Simulation summary

At the RPBE level, Au/Ag(111) shows a lowest exchange energy with the second layer of -0.07 eV, a height of OH above the scaling line of 0.09 eV and a dissolution potential of 1.54 V.

According to our DFT code (PBE), Pt<sub>3</sub>Sn/Ru/Pt(111) under −1% strain at 150 °C has a lowest exchange energy with the second layer of 0.55 eV, a CO adsorption energy of -1.11 eV and a C-O stretch of atop CO of 2056 cm⁻¹.

At the RPBE level, Pt/Ru(0001) at 300 °C and 100 Pa shows a lowest exchange energy with the second layer of 0.93 eV, a barrier of O + H of 0.73 eV and a barrier of OH + H of 0.31 eV.

At the RPBE level, the Os(0001) surface under +2% strain at 38 °C and 100 Pa shows a lowest exchange energy with the second layer of 0.00 eV and a barrier of OH + H of 0.86 eV.

At the VASP (RPBE) level, the (111) surface of gold at 100 Pa and 165 °C shows a lowest exchange energy with the second layer of 0.00 eV, a barrier of O + H of 0.70 eV, a barrier of OH + H of 0.22 eV and a log10 of the cleaning time in seconds of 7.66.

According to RPBE, the Pt-terminated Pt/Ni bilayer supported on Ru(0001) at T = 200 °C has a lowest exchange energy with the second layer of 0.44 eV.

According to VASP (RPBE), the Pt(111) surface under +2% strain at 250 °C and 100 Pa has a lowest exchange energy with the second layer of 0.00 eV, a barrier of O + H of 1.30 eV and a log10 of the cleaning time in seconds of -0.21.

According to RPBE, the +2% strained Pt<sub>3</sub>Au/Ir(111) surface at 120 °C has a lowest exchange energy with the second layer of 0.85 eV.

At the VASP (RPBE) level, Rh/Ru(0001) at 170 °C and 100 Pa shows a lowest exchange energy with the second layer of 0.35 eV, a barrier of O + H of 1.23 eV, a barrier of OH + H of 0.88 eV and a log10 of the cleaning time in seconds of 1.73.

According to our DFT code (PBE), the Pt-terminated Pt/Co bilayer supported on Ru(0001) at T = 200 °C has a lowest exchange energy with the second layer of 0.48 eV, a M-CO stretch of atop CO of 443 cm⁻¹, a C-O stretch of atop CO of 2058 cm⁻¹, a desorption temperature of 260 K and a CO coverage of 0.004 ML.

At the VASP (RPBE) level, Pt<sub>3</sub>Sn/Ir/Re(0001) under +1% strain at 250 °C shows a lowest exchange energy with the second layer of 1.00 eV, a CO adsorption energy of -0.769 eV and a C-O stretch of atop CO of 2068 cm⁻¹.

At the RPBE level, Pt3Pd/Ir(111) at −2% strain, 75 °C, 10000 Pa shows a lowest exchange energy with the second layer of 0.59 eV, a barrier of O + H of 0.84 eV and a barrier of OH + H of 0.31 eV.

According to our DFT code (PBE), Cu/Rh(111), 190 °C, 10000 Pa has a lowest exchange energy with the second layer of 0.37 eV, a barrier of O + H of 1.14 eV and a log10 of the cleaning time in seconds of -0.96.

At the RPBE level, Cu(111) at −1% strain, 165 °C, 100 Pa shows a lowest exchange energy with the second layer of 0.00 eV, a barrier of O + H of 1.05 eV and a barrier of OH + H of 0.92 eV.

According to RPBE, the Pt<sub>3</sub>Sn/Ru(0001) surface (T = 150 °C) has a lowest exchange energy with the second layer of 1.20 eV.

According to RPBE, Cu<sub>3</sub>Pd-covered copper (111) strained by +2% and held at 400 °C under 100 Pa has a lowest exchange energy with the second layer of 0.14 eV and a barrier of O + H of 0.85 eV.

According to RPBE, Cu/Ru(0001) at 220 °C and 100 Pa has a lowest exchange energy with the second layer of 1.46 eV and a barrier of O + H of 1.18 eV.